compound; space group; case; functional; remark; atomic volume [A^3/atom]
Mo2TiNb; #216; -; mBEEF; -; 16
GeAl2ZrO6; #164; -; MACE-MPA-0 (machine-learned potential); doubtful: it relaxed to a cell whose proportions differ from the given one's by over 8%; 11
ordered CrIn0.5Ga0.5O4; #44; -; SevenNet-l3i5 (machine-learned potential); -; 11
NbZrHf2N4; #47; -; r2SCAN meta-GGA; -; 11
MgCuZnCdSe4; I-4; at 4 GPa; HSE06 hybrid DFT; -; 23
AuPdSrSi2; #119; +2.4% uniaxial deformation along [110]; r2SCAN+SOC; -; 19
GaWHfC; #164; -; r2SCAN meta-GGA; -; 15
Ba3MoO6; C2/m; -; HSE06 hybrid DFT; -; 17